Simulation summary

r²SCAN+rVV10 gives BaRhGa (P4/nmm, No. 129) a n(Ga 4p) per atom summed over filled states of 2.5 and a barycentre of the filled part of the Ga 4p band referenced to the Fermi energy of -2.19 eV. r2SCAN gives SrHgCd2F8 (Pmmm, No. 47) a n(Hg 5d) per atom summed over filled states of 9.9, a centre of gravity of the occupied Hg 5d states with respect to the top of the valence band of -3.18 eV, a n(Cd 4d) per atom summed over filled states of 10, a centre of gravity of the occupied Cd 4d states with respect to the top of the valence band of -5.00 eV, a n(F 2p) per atom summed over filled states of 5.8 and a centre of gravity of the occupied F 2p states with respect to the top of the valence band of -1.81 eV. r2SCAN gives KCu2F8 (I422, No. 97) a n(K 3p) per atom summed over filled states of 6.0, a barycentre of the filled part of the K 3p band referenced to the Fermi energy of -9.07 eV, a n(Cu 3d) per atom summed over filled states of 8.7, a barycentre of the filled part of the Cu 3d band referenced to the Fermi energy of -2.67 eV, a n(F 2p) per atom summed over filled states of 5.5 and a barycentre of the filled part of the F 2p band referenced to the Fermi energy of -1.83 eV. r2SCAN predicts that Sr2Cu3Ge (Fmmm, No. 69) has a n(Cu 3d) per atom summed over filled states of 9.8, a barycentre of the filled part of the Cu 3d band referenced to the Fermi energy of -2.82 eV, a n(Ge 4s) per atom summed over filled states of 1.7, a barycentre of the filled part of the Ge 4s band referenced to the Fermi energy of -8.18 eV, a n(Ge 4p) per atom summed over filled states of 3.9 and a barycentre of the filled part of the Ge 4p band referenced to the Fermi energy of -1.97 eV. r²SCAN+rVV10 gives C15H16INO3 (P2_1, No. 4) a n(N 2p) per atom summed over filled states of 3.4, a centre of gravity of the occupied N 2p states with respect to the top of the valence band of -5.30 eV, a n(I 5p) per atom summed over filled states of 5.0 and a centre of gravity of the occupied I 5p states with respect to the top of the valence band of -0.78 eV. r²SCAN+rVV10 predicts that C6H14CuN2O6 (P2_1, No. 4) has a n(C 2p) per atom summed over filled states of 2.4, a centre of gravity of the occupied C 2p states with respect to the top of the valence band of -5.86 eV, a n(O 2p) per atom summed over filled states of 4.8 and a centre of gravity of the occupied O 2p states with respect to the top of the valence band of -4.61 eV. r2SCAN gives Mg2Rh3Ga2 (C2/m, No. 12) a n(Rh 4d) per atom summed over filled states of 8.7, a barycentre of the filled part of the Rh 4d band referenced to the Fermi energy of -2.18 eV, a n(Ga 4s) per atom summed over filled states of 1.2, a barycentre of the filled part of the Ga 4s band referenced to the Fermi energy of -6.86 eV, a n(Ga 4p) per atom summed over filled states of 2.2 and a barycentre of the filled part of the Ga 4p band referenced to the Fermi energy of -3.42 eV. r2SCAN gives Rb2PdPoO6 (P-3m1, No. 164) a n(Rb 4p) per atom summed over filled states of 6.0, a centre of gravity of the occupied Rb 4p states with respect to the top of the valence band of -8.63 eV, a n(Pd 4d) per atom summed over filled states of 7.9, a centre of gravity of the occupied Pd 4d states with respect to the top of the valence band of -3.35 eV, a n(Po 6p) per atom summed over filled states of 1.4 and a centre of gravity of the occupied Po 6p states with respect to the top of the valence band of -4.12 eV. r²SCAN+rVV10 predicts that C6H11BrO2 (P2_1/c, No. 14) has a n(Br 4p) per atom summed over filled states of 5.1 and a centre of gravity of the occupied Br 4p states with respect to the top of the valence band of -0.92 eV. r2SCAN predicts that La2TiTaN5 (Cmc2_1, No. 36) has a n(La 5d) per atom summed over filled states of 1.4, a centre of gravity of the occupied La 5d states with respect to the top of the valence band of -2.62 eV, a n(La 4f) per atom summed over filled states of 0.2, a centre of gravity of the occupied La 4f states with respect to the top of the valence band of -1.67 eV, a n(Ti 3d) per atom summed over filled states of 2.2 and a centre of gravity of the occupied Ti 3d states with respect to the top of the valence band of -2.74 eV. r²SCAN+rVV10 predicts that KBaVS4 (P2_1/m, No. 11) has a n(S 3p) per atom summed over filled states of 4.8 and a centre of gravity of the occupied S 3p states with respect to the top of the valence band of -1.77 eV. r²SCAN+rVV10 gives CaSn5Te6 (C2/m, No. 12) a n(Sn 5s) per atom summed over filled states of 1.9, a centre of gravity of the occupied Sn 5s states with respect to the top of the valence band of -6.38 eV, a n(Sn 5p) per atom summed over filled states of 1.9, a n(Te 5s) per atom summed over filled states of 1.8, a centre of gravity of the occupied Te 5s states with respect to the top of the valence band of -11.53 eV and a n(Te 5p) per atom summed over filled states of 4.5.